DFT results

When a gallium adatom on cobalt (0001) is calculated with transition-state theory on r²SCAN+rVV10 with RPBE's prefactor (remark: this method missed its lab check on barriers), the k_hop per path along the easiest direction (T = 25 °C) is 3.4e+09 s⁻¹, the k_hop per path along the easiest direction (T = 100 °C) is 1.1e+10 s⁻¹ and the k_hop per path along the easiest direction (T = 250 °C) is 4.1e+10 s⁻¹.
When a manganese adatom on niobium (110) is calculated with transition-state theory on PBEsol with r²SCAN+rVV10's prefactor (remark: the same calculation in r2SCAN+rVV10 missed its lab check on barriers), the k_hop per path along the easiest direction (T = 25 °C) is 4.6e+07 s⁻¹, the k_hop per path along the easiest direction (T = 100 °C) is 4e+08 s⁻¹, the k_hop per path along the easiest direction (T = 250 °C) is 4.7e+09 s⁻¹ and the k_hop per path along the easiest direction (T = 400 °C) is 1.8e+10 s⁻¹.
When a single Na adatom on bare β-Mo2N(001) is calculated with transition-state theory on rev-vdW-DF2 (remark: the same calculation in r2SCAN+rVV10 missed its lab check on barriers), the k_hop per path along the easiest direction (T = 25 °C) is 1.5e+10 s⁻¹ and the k_hop per path along the easiest direction (T = 100 °C) is 4e+10 s⁻¹.
We ran transition-state theory on r²SCAN+rVV10 on an isolated Cr atom on F–Si(111) with one F bonded to every outermost Si atom (remark: this method missed its lab check on barriers; an idealized termination) and found that its k_hop per path along the easiest direction (T = 25 °C) is 2.7e+10 s⁻¹ and its k_hop per path along the easiest direction (T = 100 °C) is 7.3e+10 s⁻¹.
We ran transition-state theory on r²SCAN+rVV10 with PBEsol's prefactor on an isolated Ti adatom on Pt(111) under 1.5% biaxial tensile strain (remark: not checked against measurements; the slab's magnetism may be an artefact) and found that its k_hop per path along the easiest direction (T = 25 °C) is 6.1e+07 s⁻¹, its k_hop per path along the easiest direction (T = 100 °C) is 5.7e+08 s⁻¹, its k_hop per path along the easiest direction (T = 250 °C) is 7.3e+09 s⁻¹ and its k_hop per path along the easiest direction (T = 400 °C) is 3e+10 s⁻¹.
We ran transition-state theory on r²SCAN+rVV10 on a single Rh atom adsorbed on monolayer 1T-SnS2 (remark: this method missed its lab check on barriers) and found that its k_hop per path along the easiest direction (T = 25 °C) is 1.7e-16 s⁻¹, its k_hop per path along the easiest direction (T = 100 °C) is 9.9e-11 s⁻¹, its k_hop per path along the easiest direction (T = 250 °C) is 0.00036 s⁻¹ and its k_hop per path along the easiest direction (T = 400 °C) is 1.6 s⁻¹.
We ran transition-state theory on r²SCAN+rVV10 on a single Ta adatom on Al(111) under 1.5% of biaxial compression (remark: not checked against measurements; the prefactor is assumed, and may be tenfold off) and found that its k_hop per path along the easiest direction (T = 25 °C) is 1.9e+10 s⁻¹, its k_hop per path along the easiest direction (T = 100 °C) is 7.6e+10 s⁻¹ and its k_hop per path along the easiest direction (T = 250 °C) is 4e+11 s⁻¹.
We ran transition-state theory on r²SCAN+rVV10 on a single aluminum adatom on the (111) surface of TiN with a full monolayer of fluorine where the next nitrogen layer would be (remark: this method missed its lab check on barriers; the adatom is metastable, as it's lower once it enters or rearranges the surface; an idealized termination; only a scale, as the barrier is under 3 kT) and found that its k_hop per path along the easiest direction (T = 100 °C) is 1.8e+11 s⁻¹, its k_hop per path along the easiest direction (T = 250 °C) is 4.1e+11 s⁻¹ and its k_hop per path along the easiest direction (T = 400 °C) is 6.5e+11 s⁻¹.